PET-MAD-S 1.6 (machine-learned potential) run on Ag4K3RbSe4 (No. 107) finished: E_form = -0.81 eV/atom
rVV10 run on AuClS2 (No. 20) finished: E_form = -0.27 eV/atom
r2SCAN meta-GGA run on GaHfLiPt (No. 216) finished: E_form = -0.92 eV/atom
PET-OMat-S+D3(BJ) (machine-learned potential) run on Mg5N2Sb2Sr (No. 139) finished: E_form = -0.71 eV/atom
r2SCAN meta-GGA run on BeCd3Se4 (No. 121) finished: E_form = -0.78 eV/atom
r2SCAN+SOC run on AlCuW2 (No. 47) finished: E_form = 0.19 eV/atom
SevenNet-0 (machine-learned potential) run on InY5 (No. 123) finished: E_form = -0.19 eV/atom
HSE06 hybrid DFT run on V2NbMoSi4 (Pmm2) finished: E_form = -0.33 eV/atom
HSE06 hybrid DFT run on Ag5Pt (No. 47) finished: E_form = -0.02 eV/atom
HSE06 hybrid DFT run on Ag4AlGaPd4 (No. 65) finished: E_form = -0.54 eV/atom
DFT (PBEsol) run on Ta2S5 (C2/c) finished: E_form = -0.80 eV/atom
MS0 run on C2SnV3 (No. 194) finished: E_form = -0.37 eV/atom
TPSS run on BrINa4O (No. 107) (remark: doubtful: it includes the strain energy of another functional's geometry) finished: E_form = -1.43 eV/atom
DFT (PBEsol) run on Cs2Ag2TiTe4 (C222) finished: E_form = -0.72 eV/atom
r2SCAN+D3(BJ)-ATM run on P2PdPtSr2 (No. 7) finished: E_form = -1.19 eV/atom
HSE06 hybrid DFT run on NaLi2Sb (Fm-3m) finished: E_form = -0.67 eV/atom
DFT-LDA run on Al2GaGeLa2 (No. 187) (remark: doubtful: it includes the strain energy of another functional's geometry) finished: E_form = -0.65 eV/atom
r2SCAN+D3(BJ) run on Hf3ZrN2 (Amm2) finished: E_form = -1.40 eV/atom
r2SCAN meta-GGA run on HgMg3S4 (No. 65) finished: E_form = -1.22 eV/atom
DFT (PBEsol) run on As2C2Ti3W (No. 156) finished: E_form = -0.81 eV/atom
r2SCAN+rVV10 run on Br5ClRb2V2 (No. 38) (remark: not the ground state) finished: E_form = -1.81 eV/atom
rMS-RPBEl run on Co4NbSc (No. 216) finished: E_form = -0.16 eV/atom
r2SCAN meta-GGA run on HfPt2Ni (P4/mmm) finished: E_form = -0.96 eV/atom
optB88-vdW run on SnGeSiO6 (P312) finished: E_form = -2.19 eV/atom